Relaxed structures from a DFT study of these cases:
- AlCl3 adsorbed on a full inhibitor layer of aniline (bound by aniline → C6H6N* + ½ H2; 2.6 per nm²) on bare Mo(110)
- the reaction [C6H5N]H* + AlCl3 → [C6H5N]AlCl2* + HCl at a full inhibitor layer of aniline (bound by aniline → C6H6N* + ½ H2; 2.6 per nm²) on bare Mo(110)
- the reaction AlCl3 → AlCl2* + Cl* at a full inhibitor layer of aniline (bound by aniline → C6H6N* + ½ H2; 2.6 per nm²) on bare Mo(110)
- AlCl3 adsorbed on a full inhibitor layer of aniline (bound by aniline → C6H6N* + ½ H2; 2.6 per nm²), less one molecule per cell, on bare Mo(110)
- the reaction AlCl3 → AlCl* + Cl* + Cl* at a full inhibitor layer of aniline (bound by aniline → C6H6N* + ½ H2; 2.6 per nm²), less one molecule per cell, on bare Mo(110)

They can include metastable forms and reference structures, such as a clean host or a free molecule. Learned potentials proposed many of the starting structures, and made any amorphous part.

A slab (AlC24Cl3H24Mo88N4), relaxed in r2SCAN+rVV10 with the first 44 atoms held:
144
Lattice="12.9631 0 0 -6.1003 11.8623 0 0 0 25" pbc="T T F"
Mo 6.482 0 6
Mo 9.15 0.539 6
Mo 11.819 1.078 6
Mo 1.525 1.618 6
Mo 4.194 2.157 6
Mo 6.863 2.696 6
Mo 9.532 3.235 6
Mo -0.762 3.774 6
Mo 1.906 4.314 6
Mo 4.575 4.853 6
Mo 7.244 5.392 6
Mo -3.05 5.931 6
Mo -0.381 6.47 6
Mo 2.288 7.01 6
Mo 4.957 7.549 6
Mo 7.625 8.088 6
Mo -2.669 8.627 6
Mo 0 9.166 6
Mo 2.669 9.706 6
Mo 5.338 10.245 6
Mo -4.957 10.784 6
Mo -2.288 11.323 6
Mo 0 0 8.223
Mo 2.669 0.539 8.223
Mo 5.338 1.078 8.223
Mo 8.007 1.618 8.223
Mo 10.676 2.157 8.223
Mo 0.381 2.696 8.223
Mo 3.05 3.235 8.223
Mo 5.719 3.774 8.223
Mo 8.388 4.314 8.223
Mo -1.906 4.853 8.223
Mo 0.763 5.392 8.223
Mo 3.431 5.931 8.223
Mo 6.1 6.47 8.223
Mo 8.769 7.01 8.223
Mo -1.525 7.549 8.223
Mo 1.144 8.088 8.223
Mo 3.813 8.627 8.223
Mo 6.482 9.166 8.223
Mo -3.813 9.706 8.223
Mo -1.144 10.245 8.223
Mo 1.525 10.784 8.223
Mo 4.194 11.323 8.223
Mo 11.837 1.071 10.409
Mo 1.525 1.602 10.379
Mo 6.866 2.678 10.435
Mo 9.535 3.227 10.431
Mo -0.795 3.793 10.441
Mo 4.585 4.865 10.435
Mo 2.288 7.009 10.441
Mo 4.93 7.54 10.394
Mo -2.662 8.612 10.441
Mo -4.932 10.79 10.422
Mo 6.492 0.028 10.502
Mo 9.166 0.533 10.492
Mo 4.196 2.156 10.476
Mo 1.92 4.315 10.477
Mo 7.226 5.409 10.45
Mo -3.066 5.97 10.451
Mo -0.369 6.467 10.502
Mo 7.607 8.086 10.468
Mo 0.007 9.171 10.46
Mo 2.642 9.72 10.469
Mo 5.342 10.236 10.464
Mo -2.29 11.336 10.464
Mo 0.506 2.657 12.541
Mo 8.454 4.288 12.52
Mo 2.722 0.546 12.623
Mo 3.048 3.25 12.581
Mo 5.648 3.776 12.621
Mo -1.88 4.823 12.591
Mo 6.119 6.497 12.618
Mo 6.459 9.173 12.557
Mo -3.898 9.676 12.617
Mo -1.108 10.242 12.576
Mo 4.219 11.389 12.597
Mo -6.047 11.856 12.638
Mo 8 1.659 12.748
Mo 10.777 2.136 12.686
Mo 0.677 5.384 12.721
Mo 3.411 5.961 12.675
Mo -1.572 7.605 12.739
Mo 1.188 8.06 12.67
Mo 3.899 8.643 12.656
Mo 1.621 10.76 12.731
Mo 5.36 1.031 12.757
Mo 8.734 6.953 12.786
N 7.343 5.905 14.33
N -2.112 11.693 14.305
N -0.76 4.549 14.378
C -0.667 3.121 14.536
C 7.094 4.481 14.467
C -2.447 10.287 14.472
C 1.79 6.587 14.646
C 11.322 0.844 14.718
C 0.816 1.132 14.747
C 0.672 2.579 14.711
C 8.185 3.539 14.685
C -1.391 9.291 14.668
C 12.653 0.264 14.847
C 6.57 1.66 14.804
C 11.138 2.286 14.819
C 5.484 2.629 14.805
C 5.763 4.033 14.791
C 4.159 7.199 14.76
C -3.089 7.496 14.844
C 1.411 7.976 14.827
C -4.132 8.51 14.801
C 3.822 8.619 14.831
C 2.421 8.98 14.78
C -3.796 9.908 14.788
C 7.926 2.141 14.924
C 3.163 6.174 14.858
C -1.716 7.915 14.935
H 1.051 5.87 15.008
H -0.449 9.673 15.036
H 2.84 10.905 15.029
H 1.773 0.771 15.114
H 9.117 3.959 15.05
H 5.158 6.952 15.107
N 2.01 10.309 15.088
H 4.268 0.228 15.205
H 10.528 0.255 15.178
H 4.534 2.337 15.245
H 1.413 3.196 15.216
H 5.075 4.729 15.243
H -0.935 5.056 15.246
H 7.37 6.361 15.245
H 7.86 8.276 15.228
H 6.38 0.707 15.282
H -3.318 6.548 15.317
H -4.455 10.619 15.257
H 10.344 2.677 15.44
H 3.344 5.282 15.445
H 0.536 8.2 15.41
H 4.483 9.274 15.392
H 6.641 11.19 15.388
H 8.6 1.582 15.56
H -1.053 7.324 15.556
Al 1.577 10.523 16.973
Cl -0.428 11.215 17.308
Cl 9.13 0.111 17.593
Cl 1.884 8.673 17.971

A slab (AlC24Cl3H24Mo88N4), relaxed in r2SCAN+rVV10 with the first 44 atoms held:
144
Lattice="12.9631 0 0 -6.1003 11.8623 0 0 0 25" pbc="T T F"
Mo 6.482 0 6
Mo 9.15 0.539 6
Mo 11.819 1.078 6
Mo 1.525 1.618 6
Mo 4.194 2.157 6
Mo 6.863 2.696 6
Mo 9.532 3.235 6
Mo -0.762 3.774 6
Mo 1.906 4.314 6
Mo 4.575 4.853 6
Mo 7.244 5.392 6
Mo -3.05 5.931 6
Mo -0.381 6.47 6
Mo 2.288 7.01 6
Mo 4.957 7.549 6
Mo 7.625 8.088 6
Mo -2.669 8.627 6
Mo 0 9.166 6
Mo 2.669 9.706 6
Mo 5.338 10.245 6
Mo -4.957 10.784 6
Mo -2.288 11.323 6
Mo 0 0 8.223
Mo 2.669 0.539 8.223
Mo 5.338 1.078 8.223
Mo 8.007 1.618 8.223
Mo 10.676 2.157 8.223
Mo 0.381 2.696 8.223
Mo 3.05 3.235 8.223
Mo 5.719 3.774 8.223
Mo 8.388 4.314 8.223
Mo -1.906 4.853 8.223
Mo 0.763 5.392 8.223
Mo 3.431 5.931 8.223
Mo 6.1 6.47 8.223
Mo 8.769 7.01 8.223
Mo -1.525 7.549 8.223
Mo 1.144 8.088 8.223
Mo 3.813 8.627 8.223
Mo 6.482 9.166 8.223
Mo -3.813 9.706 8.223
Mo -1.144 10.245 8.223
Mo 1.525 10.784 8.223
Mo 4.194 11.323 8.223
Mo 6.474 0.007 10.443
Mo 1.526 1.612 10.404
Mo 4.202 2.176 10.437
Mo 1.871 4.334 10.44
Mo 4.581 4.841 10.45
Mo 9.904 5.945 10.406
Mo 2.294 6.98 10.446
Mo 4.971 7.5 10.417
Mo 0.027 9.154 10.425
Mo -4.945 10.807 10.399
Mo 9.16 0.537 10.491
Mo 11.813 1.072 10.456
Mo 6.847 2.685 10.463
Mo 9.503 3.242 10.459
Mo -0.786 3.791 10.459
Mo 7.242 5.39 10.492
Mo -0.369 6.472 10.502
Mo 7.639 8.095 10.478
Mo -2.641 8.626 10.476
Mo 2.666 9.726 10.459
Mo 5.351 10.247 10.461
Mo -2.292 11.336 10.468
Mo 8.386 4.314 12.546
Mo 3.924 8.597 12.518
Mo 6.482 9.256 12.53
Mo 12.902 0.044 12.623
Mo 2.688 0.57 12.553
Mo 0.47 2.645 12.632
Mo 3.039 3.227 12.565
Mo -1.925 4.907 12.598
Mo -1.6 7.606 12.611
Mo 1.599 10.761 12.618
Mo 5.347 1.068 12.659
Mo 7.941 1.639 12.732
Mo 10.628 2.191 12.651
Mo 5.649 3.78 12.708
Mo 3.434 5.881 12.668
Mo 6.136 6.45 12.668
Mo 8.74 7.069 12.651
Mo 1.259 8.044 12.688
Mo -3.876 9.803 12.712
Mo -0.987 10.187 12.654
Mo 0.664 5.436 12.755
Mo 4.192 11.396 12.822
N -0.874 4.735 14.412
N 7.439 7.047 14.406
N 2.814 10.494 14.383
C -0.963 3.313 14.571
H 7.198 8.015 14.632
C 2.864 9.075 14.578
C -3.116 11.164 14.563
C 0.277 1.18 14.729
C 4.164 8.462 14.711
C -1.433 8.89 14.651
C -1.67 11.349 14.716
C 12.011 0.411 14.791
C 10.778 1.163 14.828
C 0.275 2.625 14.784
C 10.774 2.602 14.826
C 1.767 6.852 14.806
C 4.235 7.009 14.774
C 1.67 8.294 14.84
C -2.883 8.718 14.782
N 4.95 0.771 14.868
Al 4.035 2.433 14.894
H 8.986 4.916 14.889
C 3.067 6.214 14.892
C -3.708 9.871 14.902
C -0.854 10.215 14.875
H 2.448 0.147 14.981
H -0.84 8.061 15.035
Cl 7.823 1.563 15.163
H 9.903 3.114 15.203
H -1.154 5.263 15.238
H 5.148 6.568 15.156
H -3.235 7.794 15.229
H 4.959 9.06 15.152
H 2.532 11.038 15.202
H 1.101 0.739 15.264
H 9.927 0.708 15.307
H 5.875 0.764 15.304
H 1.061 3.14 15.319
Cl 5.667 3.929 15.282
H 0.949 6.303 15.268
H 0.116 10.347 15.337
H 3.145 5.253 15.385
H 0.877 8.749 15.411
H 5.948 11.356 15.371
H -4.618 9.841 15.489
C 7.668 6.424 15.655
C 8.483 5.299 15.784
H 6.468 7.847 16.735
Cl 2.961 2.513 16.775
C 7.094 6.962 16.814
C 8.692 4.71 17.022
H 9.313 3.825 17.1
C 7.308 6.375 18.052
C 8.102 5.241 18.163
H 6.846 6.805 18.932
H 8.264 4.776 19.127

A slab (AlC24Cl3H24Mo88N4), relaxed in r2SCAN+rVV10 with the first 44 atoms held:
144
Lattice="12.9631 0 0 -6.1003 11.8623 0 0 0 25" pbc="T T F"
Mo 6.482 0 6
Mo 9.15 0.539 6
Mo 11.819 1.078 6
Mo 1.525 1.618 6
Mo 4.194 2.157 6
Mo 6.863 2.696 6
Mo 9.532 3.235 6
Mo -0.762 3.774 6
Mo 1.906 4.314 6
Mo 4.575 4.853 6
Mo 7.244 5.392 6
Mo -3.05 5.931 6
Mo -0.381 6.47 6
Mo 2.288 7.01 6
Mo 4.957 7.549 6
Mo 7.625 8.088 6
Mo -2.669 8.627 6
Mo 0 9.166 6
Mo 2.669 9.706 6
Mo 5.338 10.245 6
Mo -4.957 10.784 6
Mo -2.288 11.323 6
Mo 0 0 8.223
Mo 2.669 0.539 8.223
Mo 5.338 1.078 8.223
Mo 8.007 1.618 8.223
Mo 10.676 2.157 8.223
Mo 0.381 2.696 8.223
Mo 3.05 3.235 8.223
Mo 5.719 3.774 8.223
Mo 8.388 4.314 8.223
Mo -1.906 4.853 8.223
Mo 0.763 5.392 8.223
Mo 3.431 5.931 8.223
Mo 6.1 6.47 8.223
Mo 8.769 7.01 8.223
Mo -1.525 7.549 8.223
Mo 1.144 8.088 8.223
Mo 3.813 8.627 8.223
Mo 6.482 9.166 8.223
Mo -3.813 9.706 8.223
Mo -1.144 10.245 8.223
Mo 1.525 10.784 8.223
Mo 4.194 11.323 8.223
Mo 6.485 0.003 10.413
Mo 11.819 1.067 10.447
Mo 1.527 1.599 10.414
Mo 4.184 2.165 10.436
Mo 6.894 2.696 10.427
Mo 4.578 4.824 10.422
Mo 2.273 6.98 10.448
Mo 4.954 7.521 10.374
Mo -0.013 9.16 10.442
Mo -4.952 10.777 10.425
Mo 9.18 0.548 10.501
Mo 9.543 3.258 10.454
Mo -0.787 3.803 10.483
Mo 1.882 4.298 10.465
Mo 7.271 5.405 10.459
Mo -3.063 5.964 10.476
Mo -0.371 6.465 10.506
Mo 7.612 8.093 10.482
Mo -2.678 8.612 10.487
Mo 2.652 9.722 10.477
Mo 5.336 10.244 10.477
Mo -2.303 11.317 10.456
Mo 5.4 1.073 12.509
Mo 6.104 6.387 12.535
Mo 6.448 9.199 12.545
Mo 0.002 0.011 12.609
Mo 2.707 0.562 12.592
Mo 7.977 1.666 12.6
Mo 0.477 2.67 12.582
Mo 3.07 3.179 12.638
Mo 5.671 3.814 12.583
Mo 8.384 4.289 12.571
Mo 3.379 5.939 12.572
Mo 3.921 8.552 12.573
Mo -1.111 10.289 12.617
Mo 1.596 10.761 12.594
Mo 10.679 2.177 12.704
Mo -1.909 4.898 12.66
Mo -1.578 7.609 12.701
Mo 1.129 8.102 12.681
Mo -3.841 9.711 12.68
Mo 0.74 5.455 12.805
Mo 4.194 11.408 12.817
Mo 8.658 7.065 13.089
N -0.644 4.606 14.393
N 2.825 10.562 14.377
N 6.874 6.464 14.491
C -0.722 3.181 14.572
C 2.761 9.145 14.559
Cl 4.385 3.631 14.735
H 8.669 4.472 14.659
C 3.827 6.936 14.7
C 0.434 1.003 14.774
Cl 6.661 1.137 14.847
C 0.508 2.456 14.77
C 2.55 6.28 14.8
C 1.36 7.092 14.849
C 3.966 8.388 14.762
C 1.481 8.527 14.822
C -2.092 9.547 14.8
C 12.135 0.318 14.853
Al 4.301 0.534 14.874
C 10.906 1.104 14.873
C 10.975 2.545 14.86
H 6.51 7.31 14.926
C -1.588 8.198 14.881
C -4.42 8.772 14.862
C -3.487 9.888 14.856
N -1.2 10.596 14.884
H 4.647 6.343 15.062
C -2.545 7.164 15.071
H 1.291 0.501 15.204
C 9.058 7.468 15.234
H 7.549 9.013 15.239
H 2.524 11.092 15.198
H 1.341 2.947 15.263
H 10.201 3.136 15.325
H -0.752 5.11 15.274
H 2.535 5.319 15.3
H 4.793 8.851 15.296
H -0.312 10.347 15.296
H 10.052 0.678 15.386
C 7.842 4.418 15.399
H 0.51 6.678 15.376
H -0.646 8.072 15.379
H 0.779 9.127 15.382
H -3.754 10.761 15.443
H 6.022 11.221 15.359
C 6.958 5.498 15.501
H -2.221 6.218 15.484
H 8.517 6.853 15.931
H 8.601 2.637 16.326
C 7.911 3.466 16.411
C 6.229 5.642 16.69
H 5.599 6.514 16.829
Cl 3.61 0.979 16.855
C 7.115 3.571 17.542
C 6.292 4.68 17.687
H 7.162 2.814 18.315
H 5.697 4.804 18.584

A slab (AlC24Cl3H24Mo88N4), relaxed in r2SCAN+rVV10 with the first 44 atoms held:
144
Lattice="12.9631 0 0 -6.1003 11.8623 0 0 0 25" pbc="T T F"
Mo 6.482 0 6
Mo 9.15 0.539 6
Mo 11.819 1.078 6
Mo 1.525 1.618 6
Mo 4.194 2.157 6
Mo 6.863 2.696 6
Mo 9.532 3.235 6
Mo -0.762 3.774 6
Mo 1.906 4.314 6
Mo 4.575 4.853 6
Mo 7.244 5.392 6
Mo -3.05 5.931 6
Mo -0.381 6.47 6
Mo 2.288 7.01 6
Mo 4.957 7.549 6
Mo 7.625 8.088 6
Mo -2.669 8.627 6
Mo 0 9.166 6
Mo 2.669 9.706 6
Mo 5.338 10.245 6
Mo -4.957 10.784 6
Mo -2.288 11.323 6
Mo 0 0 8.223
Mo 2.669 0.539 8.223
Mo 5.338 1.078 8.223
Mo 8.007 1.618 8.223
Mo 10.676 2.157 8.223
Mo 0.381 2.696 8.223
Mo 3.05 3.235 8.223
Mo 5.719 3.774 8.223
Mo 8.388 4.314 8.223
Mo -1.906 4.853 8.223
Mo 0.763 5.392 8.223
Mo 3.431 5.931 8.223
Mo 6.1 6.47 8.223
Mo 8.769 7.01 8.223
Mo -1.525 7.549 8.223
Mo 1.144 8.088 8.223
Mo 3.813 8.627 8.223
Mo 6.482 9.166 8.223
Mo -3.813 9.706 8.223
Mo -1.144 10.245 8.223
Mo 1.525 10.784 8.223
Mo 4.194 11.323 8.223
Mo 1.518 1.609 10.399
Mo 4.226 2.128 10.429
Mo 6.874 2.672 10.449
Mo 9.546 3.222 10.423
Mo 4.573 4.856 10.413
Mo 4.924 7.546 10.43
Mo -2.677 8.612 10.438
Mo 0 9.154 10.413
Mo -4.929 10.798 10.429
Mo 6.486 0.005 10.452
Mo 9.177 0.514 10.489
Mo 11.838 1.07 10.48
Mo -0.785 3.787 10.487
Mo 1.893 4.306 10.462
Mo 7.232 5.418 10.463
Mo 9.876 5.96 10.47
Mo -0.396 6.453 10.476
Mo 2.269 6.993 10.471
Mo 7.614 8.093 10.481
Mo 2.683 9.719 10.474
Mo 5.364 10.251 10.457
Mo -2.295 11.344 10.459
Mo 3.061 3.26 12.539
Mo -1.055 10.23 12.517
Mo 2.758 0.554 12.636
Mo 7.922 1.674 12.593
Mo 5.652 3.846 12.592
Mo 8.445 4.258 12.636
Mo -1.964 4.88 12.597
Mo 3.371 5.877 12.632
Mo 6.097 6.493 12.613
Mo 1.15 8.037 12.572
Mo 3.882 8.635 12.56
Mo 6.41 9.196 12.551
Mo -3.863 9.723 12.639
Mo 1.57 10.711 12.624
Mo 6.848 11.861 12.613
Mo 10.698 2.191 12.694
Mo 0.547 2.601 12.739
Mo 0.661 5.349 12.72
Mo -1.534 7.613 12.702
Mo 5.345 1.062 12.782
Mo 8.704 7.058 12.838
Mo 4.179 11.404 12.828
N -0.815 4.643 14.326
N 4.006 0.02 14.355
N 7.179 6.281 14.416
Cl 2.742 7.498 14.448
C -0.873 3.212 14.451
C -2.335 10.459 14.508
N 2.664 11.064 14.463
C 0.398 1.065 14.637
C 7 4.867 14.562
H 8.376 0.11 14.704
C 6.707 1.992 14.706
C 8.019 2.625 14.733
C -1.253 9.499 14.71
C 12.108 0.321 14.801
C 5.552 2.862 14.756
C 8.166 4.07 14.809
C 5.7 4.284 14.78
C -3.961 8.599 14.824
C -3.678 10.011 14.8
C 10.904 1.116 14.945
C 0.375 2.532 14.893
C 10.909 2.535 14.883
C -2.879 7.622 14.859
C -1.523 8.098 14.929
Al 2.18 3.647 14.995
H -0.29 9.868 15.049
H 1.269 0.611 15.102
H 3.867 0.535 15.231
H 4.653 2.465 15.194
H 4.896 4.905 15.161
H -0.815 5.156 15.206
H 6.901 6.808 15.243
H 6.629 1.079 15.294
H 8.746 2.049 15.283
H -3.081 6.664 15.326
H 8.069 8.339 15.306
H 4.756 9.609 15.293
H -4.367 10.687 15.288
H 10.159 3.113 15.391
H 8.965 4.528 15.382
H 6.051 11.274 15.391
H 10.105 0.667 15.515
H -0.785 7.52 15.476
C 2.81 10.394 15.711
H 0.572 2.77 15.95
C 3.972 9.695 16.041
Cl 1.544 5.261 16.343
H 0.899 11.056 16.446
Cl 2.955 2.288 16.625
C 1.798 10.491 16.674
C 4.101 9.076 17.278
H 5.007 8.526 17.508
C 1.929 9.871 17.908
C 3.08 9.153 18.216
H 1.126 9.95 18.631
H 3.18 8.664 19.176

A slab (AlC24Cl3H24Mo88N4), relaxed in r2SCAN+rVV10 with the first 44 atoms held:
144
Lattice="12.9631 0 0 -6.1003 11.8623 0 0 0 25" pbc="T T F"
Mo 6.482 0 6
Mo 9.15 0.539 6
Mo 11.819 1.078 6
Mo 1.525 1.618 6
Mo 4.194 2.157 6
Mo 6.863 2.696 6
Mo 9.532 3.235 6
Mo -0.762 3.774 6
Mo 1.906 4.314 6
Mo 4.575 4.853 6
Mo 7.244 5.392 6
Mo -3.05 5.931 6
Mo -0.381 6.47 6
Mo 2.288 7.01 6
Mo 4.957 7.549 6
Mo 7.625 8.088 6
Mo -2.669 8.627 6
Mo 0 9.166 6
Mo 2.669 9.706 6
Mo 5.338 10.245 6
Mo -4.957 10.784 6
Mo -2.288 11.323 6
Mo 0 0 8.223
Mo 2.669 0.539 8.223
Mo 5.338 1.078 8.223
Mo 8.007 1.618 8.223
Mo 10.676 2.157 8.223
Mo 0.381 2.696 8.223
Mo 3.05 3.235 8.223
Mo 5.719 3.774 8.223
Mo 8.388 4.314 8.223
Mo -1.906 4.853 8.223
Mo 0.763 5.392 8.223
Mo 3.431 5.931 8.223
Mo 6.1 6.47 8.223
Mo 8.769 7.01 8.223
Mo -1.525 7.549 8.223
Mo 1.144 8.088 8.223
Mo 3.813 8.627 8.223
Mo 6.482 9.166 8.223
Mo -3.813 9.706 8.223
Mo -1.144 10.245 8.223
Mo 1.525 10.784 8.223
Mo 4.194 11.323 8.223
Mo 11.822 1.066 10.44
Mo 1.526 1.589 10.369
Mo 6.866 2.679 10.442
Mo 9.538 3.232 10.423
Mo -0.803 3.8 10.442
Mo 1.911 4.297 10.438
Mo 4.586 4.87 10.436
Mo 4.929 7.565 10.41
Mo -2.67 8.614 10.449
Mo -4.935 10.789 10.429
Mo 6.481 0.017 10.477
Mo 9.175 0.525 10.508
Mo 4.202 2.151 10.476
Mo 7.231 5.411 10.459
Mo 9.894 5.964 10.487
Mo -0.391 6.469 10.476
Mo 2.28 7.006 10.459
Mo 7.613 8.083 10.479
Mo 0.008 9.153 10.459
Mo 2.665 9.728 10.477
Mo 5.363 10.257 10.453
Mo -2.285 11.335 10.465
Mo 0.496 2.655 12.5
Mo 3.891 8.612 12.54
Mo 6.448 9.208 12.548
Mo 2.721 0.561 12.618
Mo 7.99 1.684 12.636
Mo 3.029 3.257 12.58
Mo 5.671 3.782 12.631
Mo 8.45 4.276 12.581
Mo -1.855 4.83 12.618
Mo 3.399 5.873 12.575
Mo -3.886 9.706 12.634
Mo -1.08 10.242 12.559
Mo 0.007 0.001 12.651
Mo 10.759 2.164 12.704
Mo 0.742 5.4 12.677
Mo 6.106 6.523 12.652
Mo -1.563 7.615 12.744
Mo 1.155 8.054 12.669
Mo 1.588 10.703 12.651
Mo 4.167 11.376 12.746
Mo 5.353 1.043 12.78
Mo 8.715 6.997 12.815
N -2.115 11.802 14.332
N -0.601 4.679 14.372
N 7.312 6.056 14.365
C 7.086 4.641 14.538
C -2.423 10.384 14.482
N 2.785 11.134 14.462
C -0.528 3.258 14.554
Cl 4.359 7.075 14.61
H 8.525 0.201 14.654
C 0.849 1.194 14.677
C 0.781 2.65 14.653
C -1.364 9.402 14.714
C 6.722 1.798 14.795
C 5.576 2.691 14.807
C 8.23 3.805 14.785
C 5.763 4.113 14.8
C -4.095 8.58 14.805
C -3.774 9.981 14.795
C 12.648 0.392 14.874
C 11.356 1.055 14.869
C 8.056 2.367 14.869
C 11.256 2.486 14.863
Al 2.06 6.111 14.882
C -3.038 7.574 14.851
H 1.8 0.794 15.02
C -1.677 8.02 14.957
H 1.58 3.218 15.122
H -0.415 9.767 15.091
H 4.054 0.397 15.246
H 4.647 2.346 15.249
H 5 4.743 15.232
H -0.798 5.194 15.229
H 7.135 6.572 15.228
H 7.905 8.341 15.245
H 4.955 9.752 15.152
H 6.591 0.832 15.272
H 9.081 4.276 15.265
H -3.264 6.627 15.327
Cl 1.418 8.162 15.335
H -4.45 10.681 15.26
H 10.569 0.523 15.381
H 10.448 2.975 15.385
H 6.621 11.323 15.423
H 8.768 1.832 15.492
H -0.981 7.441 15.547
C 3.089 10.603 15.742
C 4.268 9.9 15.983
H 1.319 11.408 16.665
Cl 2.228 5.132 16.782
C 2.238 10.855 16.827
C 4.557 9.402 17.246
H 5.473 8.841 17.402
C 2.535 10.371 18.091
C 3.691 9.627 18.308
H 1.852 10.566 18.91
H 3.917 9.239 19.293

A slab (AlC24Cl2H23Mo88N4), relaxed in r2SCAN+rVV10 with the first 44 atoms held:
142
Lattice="12.9631 0 0 -6.1003 11.8623 0 0 0 25" pbc="T T F"
Mo 6.482 0 6
Mo 9.15 0.539 6
Mo 11.819 1.078 6
Mo 1.525 1.618 6
Mo 4.194 2.157 6
Mo 6.863 2.696 6
Mo 9.532 3.235 6
Mo -0.762 3.774 6
Mo 1.906 4.314 6
Mo 4.575 4.853 6
Mo 7.244 5.392 6
Mo -3.05 5.931 6
Mo -0.381 6.47 6
Mo 2.288 7.01 6
Mo 4.957 7.549 6
Mo 7.625 8.088 6
Mo -2.669 8.627 6
Mo 0 9.166 6
Mo 2.669 9.706 6
Mo 5.338 10.245 6
Mo -4.957 10.784 6
Mo -2.288 11.323 6
Mo 0 0 8.223
Mo 2.669 0.539 8.223
Mo 5.338 1.078 8.223
Mo 8.007 1.618 8.223
Mo 10.676 2.157 8.223
Mo 0.381 2.696 8.223
Mo 3.05 3.235 8.223
Mo 5.719 3.774 8.223
Mo 8.388 4.314 8.223
Mo -1.906 4.853 8.223
Mo 0.763 5.392 8.223
Mo 3.431 5.931 8.223
Mo 6.1 6.47 8.223
Mo 8.769 7.01 8.223
Mo -1.525 7.549 8.223
Mo 1.144 8.088 8.223
Mo 3.813 8.627 8.223
Mo 6.482 9.166 8.223
Mo -3.813 9.706 8.223
Mo -1.144 10.245 8.223
Mo 1.525 10.784 8.223
Mo 4.194 11.323 8.223
Mo 11.822 1.062 10.437
Mo 1.517 1.598 10.378
Mo 6.866 2.682 10.435
Mo 9.534 3.232 10.434
Mo 4.588 4.857 10.43
Mo 2.289 6.998 10.435
Mo 4.945 7.533 10.38
Mo -2.665 8.614 10.441
Mo 0.007 9.167 10.447
Mo -4.943 10.787 10.429
Mo 6.48 0.043 10.472
Mo 9.173 0.534 10.522
Mo 4.187 2.156 10.475
Mo -0.792 3.799 10.453
Mo 1.916 4.309 10.47
Mo 7.231 5.41 10.454
Mo -3.058 5.976 10.461
Mo -0.36 6.471 10.514
Mo 7.616 8.088 10.475
Mo 2.64 9.731 10.461
Mo 5.346 10.24 10.476
Mo -2.297 11.339 10.456
Mo 0.502 2.661 12.539
Mo 8.461 4.292 12.528
Mo -1.07 10.229 12.535
Mo 2.712 0.547 12.611
Mo 3.036 3.25 12.574
Mo 5.644 3.77 12.627
Mo -1.862 4.832 12.6
Mo 3.435 5.919 12.637
Mo 6.141 6.482 12.609
Mo 3.929 8.588 12.555
Mo 6.465 9.184 12.576
Mo -3.895 9.694 12.629
Mo 1.587 10.764 12.649
Mo -6.091 11.855 12.645
Mo 7.985 1.692 12.744
Mo 10.761 2.146 12.7
Mo 0.7 5.436 12.745
Mo -1.556 7.628 12.747
Mo 1.225 8.065 12.705
Mo 4.137 11.376 12.745
Mo 5.336 1.027 12.781
Mo 8.759 6.958 12.793
N 7.364 5.89 14.337
N -2.162 11.792 14.332
N -0.711 4.607 14.386
C 7.087 4.47 14.478
C -2.455 10.373 14.473
N 2.599 10.527 14.522
C -0.635 3.182 14.554
C 2.725 9.075 14.564
C 11.312 0.925 14.733
C 0.806 1.16 14.727
C 0.691 2.613 14.706
C 8.173 3.516 14.68
C 4.209 7.081 14.705
C 4.072 8.534 14.71
C -1.375 9.407 14.668
C 6.543 1.642 14.811
C 11.156 2.369 14.828
C 5.467 2.624 14.809
C 5.752 4.03 14.798
C 3.087 6.206 14.849
C 1.755 6.79 14.763
C -3.003 7.544 14.842
C -4.077 8.53 14.813
C -3.789 9.939 14.799
C 12.629 0.312 14.854
C 7.911 2.109 14.919
C -1.641 8.013 14.935
C 1.577 8.227 14.851
H -0.447 9.826 15.033
H 1.76 0.781 15.081
H 9.102 3.934 15.051
H 5.173 6.72 15.053
H 10.514 0.342 15.178
H 4.011 0.379 15.248
H 4.511 2.344 15.242
H 1.458 3.215 15.189
H 5.054 4.718 15.247
H -0.922 5.118 15.243
H 0.965 6.193 15.213
H 7.926 8.264 15.246
H 4.811 9.134 15.235
H 6.329 0.689 15.279
H 7.388 6.352 15.25
H -3.207 6.589 15.315
H -4.486 10.627 15.252
H 10.364 2.783 15.438
H 3.196 5.284 15.41
H 0.751 8.629 15.419
H 6.601 11.253 15.423
H 8.603 1.578 15.576
H -0.946 7.461 15.558
Al 2.399 10.888 16.271
Cl 0.578 10.959 17.315
Cl 4.052 10.958 17.555
